{"compound": "CH₃NC(CH₃)NCH₂ on Ru(0001)", "method": "detailed balance with unit sticking on optB88-vdW//rev-vdW-DF2", "remark": "the same calculation in rev-vdW-DF2 missed its lab check on binding energies", "log₁₀ of the desorption rate coefficient in s⁻¹ at 200 °C": -15.9, "log₁₀ of the desorption rate coefficient in s⁻¹ at 300 °C": -9.9, "log₁₀ of the desorption rate coefficient in s⁻¹ at 400 °C": -5.7}
{"compound": "MoOCl3 adsorbed on Si-terminated Mo3Si(110)", "method": "detailed balance with unit sticking on rev-vdW-DF2", "remark": "this method missed its lab check on binding energies", "log₁₀ of the desorption rate coefficient in s⁻¹ at 200 °C": -13.8, "log₁₀ of the desorption rate coefficient in s⁻¹ at 300 °C": -8.0, "log₁₀ of the desorption rate coefficient in s⁻¹ at 400 °C": -3.9}
{"compound": "HCl adsorbed on Si/Ti-terminated Ti5Si3(0001)", "method": "detailed balance with unit sticking on RPBE//rev-vdW-DF2", "remark": "the same calculation in rev-vdW-DF2 missed its lab check on binding energies; the program warned about an electronic state", "log₁₀ of the desorption rate coefficient in s⁻¹ at 200 °C": 13.9, "log₁₀ of the desorption rate coefficient in s⁻¹ at 300 °C": 13.9, "log₁₀ of the desorption rate coefficient in s⁻¹ at 400 °C": 13.9}
{"compound": "CO adsorbed on N-terminated ε-TaN(10-11)", "method": "detailed balance with unit sticking on r2SCAN+rVV10//rev-vdW-DF2", "remark": "the same calculation in rev-vdW-DF2 missed its lab check on binding energies", "log₁₀ of the desorption rate coefficient in s⁻¹ at 200 °C": -5.5, "log₁₀ of the desorption rate coefficient in s⁻¹ at 300 °C": -1.6, "log₁₀ of the desorption rate coefficient in s⁻¹ at 400 °C": 1.1}
{"compound": "Al(CH₃)₂I(ads) on Al₃Ta(110) with Al termination", "method": "detailed balance with unit sticking on rev-vdW-DF2", "remark": "this method missed its lab check on binding energies; some starts fell apart, so it may be short-lived", "log₁₀ of the desorption rate coefficient in s⁻¹ at 200 °C": 1.6, "log₁₀ of the desorption rate coefficient in s⁻¹ at 300 °C": 4.5, "log₁₀ of the desorption rate coefficient in s⁻¹ at 400 °C": 6.4}
{"compound": "SiI₃OH surface species on tetragonal MoSi₂(110) with Mo and Si in the outermost layer", "method": "detailed balance with unit sticking on optB88-vdW//rev-vdW-DF2", "remark": "the same calculation in rev-vdW-DF2 missed its lab check on binding energies", "log₁₀ of the desorption rate coefficient in s⁻¹ at 200 °C": -13.5, "log₁₀ of the desorption rate coefficient in s⁻¹ at 300 °C": -8.1, "log₁₀ of the desorption rate coefficient in s⁻¹ at 400 °C": -4.3}
{"compound": "AlBr adsorbed on Mo(110)", "method": "detailed balance with unit sticking on rev-vdW-DF2", "remark": "this method missed its lab check on binding energies; some starts fell apart, so it may be short-lived", "log₁₀ of the desorption rate coefficient in s⁻¹ at 200 °C": -12.5, "log₁₀ of the desorption rate coefficient in s⁻¹ at 300 °C": -7.6, "log₁₀ of the desorption rate coefficient in s⁻¹ at 400 °C": -4.2}
{"compound": "SiH₃Cl(ads) on Mo₅Si₃(110) with Si termination", "method": "detailed balance with unit sticking on optB88-vdW//rev-vdW-DF2", "remark": "the same calculation in rev-vdW-DF2 missed its lab check on binding energies", "log₁₀ of the desorption rate coefficient in s⁻¹ at 200 °C": 4.1, "log₁₀ of the desorption rate coefficient in s⁻¹ at 300 °C": 6.2, "log₁₀ of the desorption rate coefficient in s⁻¹ at 400 °C": 7.6}
{"compound": "SiI₃CH₂CHCH₂ on (010)-oriented NiSi with a mixed Ni/Si terminating layer (crystal axes chosen so that b < a < c)", "method": "detailed balance with unit sticking on optB88-vdW//rev-vdW-DF2", "remark": "the same calculation in rev-vdW-DF2 missed its lab check on binding energies", "log₁₀ of the desorption rate coefficient in s⁻¹ at 200 °C": -4.1, "log₁₀ of the desorption rate coefficient in s⁻¹ at 300 °C": 0.1, "log₁₀ of the desorption rate coefficient in s⁻¹ at 400 °C": 3.1}
{"compound": "IrF₃ on Ir(111)", "method": "detailed balance with unit sticking on r2SCAN+rVV10//rev-vdW-DF2", "remark": "the same calculation in rev-vdW-DF2 missed its lab check on binding energies", "log₁₀ of the desorption rate coefficient in s⁻¹ at 200 °C": -29.5, "log₁₀ of the desorption rate coefficient in s⁻¹ at 300 °C": -21.2, "log₁₀ of the desorption rate coefficient in s⁻¹ at 400 °C": -15.4}
{"compound": "HF(ads) on NiSi₂(111) with Si termination", "method": "detailed balance with unit sticking on RPBE//rev-vdW-DF2", "remark": "the same calculation in rev-vdW-DF2 missed its lab check on binding energies", "log₁₀ of the desorption rate coefficient in s⁻¹ at 200 °C": 13.3, "log₁₀ of the desorption rate coefficient in s⁻¹ at 300 °C": 13.3, "log₁₀ of the desorption rate coefficient in s⁻¹ at 400 °C": 13.3}
{"compound": "SiF(CH3)3 adsorbed on Pt(111)", "method": "detailed balance with unit sticking on r2SCAN+rVV10//rev-vdW-DF2", "remark": "the same calculation in rev-vdW-DF2 missed its lab check on binding energies", "log₁₀ of the desorption rate coefficient in s⁻¹ at 200 °C": 9.1, "log₁₀ of the desorption rate coefficient in s⁻¹ at 300 °C": 10.2, "log₁₀ of the desorption rate coefficient in s⁻¹ at 400 °C": 10.8}
{"compound": "AlH(CH₃)₂ adsorbed on the Al/Ni-terminated NiAl(110) surface", "method": "detailed balance with unit sticking on r2SCAN+rVV10//rev-vdW-DF2", "remark": "the same calculation in rev-vdW-DF2 missed its lab check on binding energies", "log₁₀ of the desorption rate coefficient in s⁻¹ at 200 °C": -4.5, "log₁₀ of the desorption rate coefficient in s⁻¹ at 300 °C": -0.8, "log₁₀ of the desorption rate coefficient in s⁻¹ at 400 °C": 1.7}
{"compound": "Al(CH₃CH(CH₂)CH₃)F₂/Al₃Ti(110) (Al-terminated)", "method": "detailed balance with unit sticking on rev-vdW-DF2", "remark": "this method missed its lab check on binding energies", "log₁₀ of the desorption rate coefficient in s⁻¹ at 200 °C": -2.6, "log₁₀ of the desorption rate coefficient in s⁻¹ at 300 °C": 1.0, "log₁₀ of the desorption rate coefficient in s⁻¹ at 400 °C": 3.5}
{"compound": "AlH₂(CH₂CHCH₂) adsorbed on the Al/Co-terminated CoAl(110) surface", "method": "detailed balance with unit sticking on rev-vdW-DF2", "remark": "this method missed its lab check on binding energies; some starts fell apart, so it may be short-lived", "log₁₀ of the desorption rate coefficient in s⁻¹ at 200 °C": -20.9, "log₁₀ of the desorption rate coefficient in s⁻¹ at 300 °C": -14.4, "log₁₀ of the desorption rate coefficient in s⁻¹ at 400 °C": -9.9}
{"compound": "adsorbed CH₃CCH on Al-terminated θ-CuAl₂(001)", "method": "detailed balance with unit sticking on RPBE//rev-vdW-DF2", "remark": "the same calculation in rev-vdW-DF2 missed its lab check on binding energies", "log₁₀ of the desorption rate coefficient in s⁻¹ at 200 °C": 0.8, "log₁₀ of the desorption rate coefficient in s⁻¹ at 300 °C": 3.6, "log₁₀ of the desorption rate coefficient in s⁻¹ at 400 °C": 5.5}
{"compound": "TiCl₃ on Si-terminated C54-TiSi₂(111)", "method": "detailed balance with unit sticking on r2SCAN+rVV10//rev-vdW-DF2", "remark": "the same calculation in rev-vdW-DF2 missed its lab check on binding energies", "log₁₀ of the desorption rate coefficient in s⁻¹ at 200 °C": -1.3, "log₁₀ of the desorption rate coefficient in s⁻¹ at 300 °C": 1.8, "log₁₀ of the desorption rate coefficient in s⁻¹ at 400 °C": 4.0}
{"compound": "F* on Si-terminated NbSi₂(101̄2) (* = surface-bound atom)", "method": "detailed balance with unit sticking on optB88-vdW//rev-vdW-DF2", "remark": "the same calculation in rev-vdW-DF2 missed its lab check on binding energies", "log₁₀ of the desorption rate coefficient in s⁻¹ at 200 °C": -39.4, "log₁₀ of the desorption rate coefficient in s⁻¹ at 300 °C": -29.9, "log₁₀ of the desorption rate coefficient in s⁻¹ at 400 °C": -23.3}
{"compound": "CH₂CNH on Rh(111)", "method": "detailed balance with unit sticking on rev-vdW-DF2", "remark": "this method missed its lab check on binding energies", "log₁₀ of the desorption rate coefficient in s⁻¹ at 200 °C": -6.2, "log₁₀ of the desorption rate coefficient in s⁻¹ at 300 °C": -2.0, "log₁₀ of the desorption rate coefficient in s⁻¹ at 400 °C": 1.0}
{"compound": "CH₃CHO on Co(0001)", "method": "detailed balance with unit sticking on optB88-vdW//rev-vdW-DF2", "remark": "the same calculation in rev-vdW-DF2 missed its lab check on binding energies", "log₁₀ of the desorption rate coefficient in s⁻¹ at 200 °C": 8.0, "log₁₀ of the desorption rate coefficient in s⁻¹ at 300 °C": 9.6, "log₁₀ of the desorption rate coefficient in s⁻¹ at 400 °C": 10.8}
{"compound": "SiH₃N(CH₃)₂ adsorbed on the Si-terminated HfSi(210) surface (b < c < a)", "method": "detailed balance with unit sticking on r2SCAN+rVV10//rev-vdW-DF2", "remark": "the same calculation in rev-vdW-DF2 missed its lab check on binding energies", "log₁₀ of the desorption rate coefficient in s⁻¹ at 200 °C": -0.9, "log₁₀ of the desorption rate coefficient in s⁻¹ at 300 °C": 2.5, "log₁₀ of the desorption rate coefficient in s⁻¹ at 400 °C": 4.8}
{"compound": "Hacac adsorbed on Sc/Si-terminated ScSi(010) (axes c < a < b)", "system": "Hacac: acetylacetone (enol)", "method": "detailed balance with unit sticking on r2SCAN+rVV10//rev-vdW-DF2", "remark": "the same calculation in rev-vdW-DF2 missed its lab check on binding energies; the program warned about an electronic state", "log₁₀ of the desorption rate coefficient in s⁻¹ at 200 °C": -12.0, "log₁₀ of the desorption rate coefficient in s⁻¹ at 300 °C": -6.6, "log₁₀ of the desorption rate coefficient in s⁻¹ at 400 °C": -2.9}
{"compound": "CH₃(ads) on β-Mo₂N(001) (Mo/N-term.)", "method": "detailed balance with unit sticking on rev-vdW-DF2", "remark": "this method missed its lab check on binding energies", "log₁₀ of the desorption rate coefficient in s⁻¹ at 200 °C": -6.9, "log₁₀ of the desorption rate coefficient in s⁻¹ at 300 °C": -2.8, "log₁₀ of the desorption rate coefficient in s⁻¹ at 400 °C": 0.0}
{"compound": "Al(C2H5)2Cp adsorbed on Al/Ir-terminated IrAl(110)", "method": "detailed balance with unit sticking on rev-vdW-DF2", "remark": "this method missed its lab check on binding energies", "log₁₀ of the desorption rate coefficient in s⁻¹ at 200 °C": -13.3, "log₁₀ of the desorption rate coefficient in s⁻¹ at 300 °C": -7.2, "log₁₀ of the desorption rate coefficient in s⁻¹ at 400 °C": -3.0}
{"compound": "Si₂H₆ on W(110)", "method": "detailed balance with unit sticking on r2SCAN+rVV10//rev-vdW-DF2", "remark": "the same calculation in rev-vdW-DF2 missed its lab check on binding energies; an adsorbate has partly split", "log₁₀ of the desorption rate coefficient in s⁻¹ at 200 °C": -40.7, "log₁₀ of the desorption rate coefficient in s⁻¹ at 300 °C": -30.5, "log₁₀ of the desorption rate coefficient in s⁻¹ at 400 °C": -23.4}
{"compound": "Co(CH₂CHCH₂)(CO)₃ adsorbed on the Co/Si-terminated CoSi₂(110) surface", "method": "detailed balance with unit sticking on optB88-vdW//rev-vdW-DF2", "remark": "the same calculation in rev-vdW-DF2 missed its lab check on binding energies", "log₁₀ of the desorption rate coefficient in s⁻¹ at 200 °C": 10.6, "log₁₀ of the desorption rate coefficient in s⁻¹ at 300 °C": 11.6, "log₁₀ of the desorption rate coefficient in s⁻¹ at 400 °C": 12.4}
{"compound": "CH₃C(O)CHO on Cu(111)", "method": "detailed balance with unit sticking on rev-vdW-DF2", "remark": "this method missed its lab check on binding energies", "log₁₀ of the desorption rate coefficient in s⁻¹ at 200 °C": 7.2, "log₁₀ of the desorption rate coefficient in s⁻¹ at 300 °C": 9.2, "log₁₀ of the desorption rate coefficient in s⁻¹ at 400 °C": 10.5}
{"compound": "CH₃I(ads) on TaSi₂(101̄2) with Si termination", "method": "detailed balance with unit sticking on r2SCAN+rVV10//rev-vdW-DF2", "remark": "the same calculation in rev-vdW-DF2 missed its lab check on binding energies", "log₁₀ of the desorption rate coefficient in s⁻¹ at 200 °C": 9.0, "log₁₀ of the desorption rate coefficient in s⁻¹ at 300 °C": 10.0, "log₁₀ of the desorption rate coefficient in s⁻¹ at 400 °C": 10.7}
{"compound": "C₂H₆ adsorbed on the Al/Sc-terminated Al₃Sc(111) surface", "method": "detailed balance with unit sticking on optB88-vdW//rev-vdW-DF2", "remark": "the same calculation in rev-vdW-DF2 missed its lab check on binding energies", "log₁₀ of the desorption rate coefficient in s⁻¹ at 200 °C": 11.2, "log₁₀ of the desorption rate coefficient in s⁻¹ at 300 °C": 11.7, "log₁₀ of the desorption rate coefficient in s⁻¹ at 400 °C": 12.0}
{"compound": "Al(CH3CH(CH2)CH3)3 adsorbed on Al/Rh-terminated RhAl(110)", "method": "detailed balance with unit sticking on rev-vdW-DF2", "remark": "this method missed its lab check on binding energies; some starts fell apart, so it may be short-lived", "log₁₀ of the desorption rate coefficient in s⁻¹ at 200 °C": 0.5, "log₁₀ of the desorption rate coefficient in s⁻¹ at 300 °C": 3.8, "log₁₀ of the desorption rate coefficient in s⁻¹ at 400 °C": 6.0}
{"compound": "BH₂Cl on Ni(111)", "method": "detailed balance with unit sticking on optB88-vdW//rev-vdW-DF2", "remark": "the same calculation in rev-vdW-DF2 missed its lab check on binding energies", "log₁₀ of the desorption rate coefficient in s⁻¹ at 200 °C": -1.4, "log₁₀ of the desorption rate coefficient in s⁻¹ at 300 °C": 1.8, "log₁₀ of the desorption rate coefficient in s⁻¹ at 400 °C": 4.0}
{"compound": "CH4 adsorbed on Si-terminated tetragonal WSi2(112)", "method": "detailed balance with unit sticking on rev-vdW-DF2", "remark": "this method missed its lab check on binding energies", "log₁₀ of the desorption rate coefficient in s⁻¹ at 200 °C": 11.2, "log₁₀ of the desorption rate coefficient in s⁻¹ at 300 °C": 11.3, "log₁₀ of the desorption rate coefficient in s⁻¹ at 400 °C": 11.3}